SCAN run on Ti₆ZrHfGe₄ in Amm2, No. 38 (remark: doubtful: it includes the strain energy of another functional's geometry) finished: formation enthalpy = -0.69 eV atom⁻¹
r²SCAN+D3(BJ) run on In₂Sc₃Mg in P3̄m1, No. 164 finished: formation enthalpy = -0.45 eV atom⁻¹
vdW-DF3-opt2 run on Hf2TiSe2Te4 in C2/m finished: formation enthalpy = -0.94 eV atom⁻¹
BEEF-vdW run on GaEu in C2/m, No. 12 (remark: doubtful: it includes the strain energy of another functional's geometry) finished: formation enthalpy = -0.45 eV atom⁻¹
MACE-MPA-0 (machine-learned potential) run on Sc₃Se in I4̄, No. 82 finished: formation enthalpy = -0.77 eV atom⁻¹
PET-OMat-S (machine-learned potential) run on Sn₄CuNiCa₂ in Amm2, No. 38 finished: formation enthalpy = -0.41 eV atom⁻¹
BEEF-vdW run on Lu3NiGa2In2Ge in Amm2 (remark: doubtful: it includes the strain energy of another functional's geometry) finished: formation enthalpy = -0.46 eV atom⁻¹
r²SCAN run on PbN₃Br in Pnma, No. 62 finished: formation enthalpy = -0.07 eV atom⁻¹